Crystal	Symmetry	Case	Method	Result
TaNb3P8 (tantalum niobium phosphide)	P1	+2.4% equibiaxial strain in (001)	r2SCAN meta-GGA	first-shell Nb bond distance (max.) 3.373 angstrom; strain along the (001) plane normal -1.566 %
TaNb2Mo8	C2/m	-1% biaxial strain in the (001) plane	r2SCAN meta-GGA	first-shell Nb bond distance (max.) 3.183 angstrom; strain along the (001) plane normal 1.161 %
Nb2MoIr3Co6	Pmmm	-2.4% biaxial strain in the (001) plane	GGA-PBEsol	first-shell Nb bond distance (max.) 2.697 angstrom; strain along the (001) plane normal 2.285 %
InNbS3 (indium niobium sulfide)	P21/m	-0.5% equibiaxial strain in (100)	r²SCAN+D3(BJ)	first-shell Nb bond distance (max.) 2.627 angstrom; strain along the (100) plane normal 0.335 %
NbNiSi3	Cmmm	+1.6% uniaxial strain along [001]	r2SCAN meta-GGA	first-shell Nb bond distance (max.) 3.341 angstrom; average lateral strain -0.367 %
Nb11Ru intermetallic	Immm	-	r2SCAN meta-GGA	first-shell Nb bond distance (max.) 3.356 angstrom
TaNb2VO10 (tantalum niobium vanadium oxide)	Cm	at 2 GPa	r2SCAN meta-GGA	first-shell Nb bond distance (max.) 2.199 angstrom; volume change -1.942 %
orthorhombic potassium metaniobate	-	at 2.5 GPa	HSE06 hybrid DFT	first-shell Nb bond distance (max.) 2.160 angstrom; volume change -2.049 %
Ta8Nb2Pd intermetallic	C2/m	+0.8% [010] uniaxial strain	r2SCAN meta-GGA	first-shell Nb bond distance (max.) 2.851 angstrom; average lateral strain -0.291 %
1T''-niobium(IV) telluride	-	+0.75% [010] uniaxial strain	r2SCAN meta-GGA	first-shell Nb bond distance (max.) 2.931 angstrom; average lateral strain -0.194 %
Ti2NbCo8Al intermetallic	Fmmm	-1% equibiaxial strain in (001)	r2SCAN meta-GGA	first-shell Nb bond distance (max.) 2.755 angstrom; strain along the (001) plane normal 0.965 %
Ta10Nb3 intermetallic	P-1	at 3 GPa	r2SCAN meta-GGA	first-shell Nb bond distance (max.) 2.854 angstrom; volume change -1.475 %